We ran SG4 on AgSbSe (No. 62) and found that its E_form is -0.01 eV/atom.
When NbZrInAl (No. 99) is calculated with PBEsol, the min. optical phonon freq. at Γ (imag. as negative) is 106.0 cm⁻¹.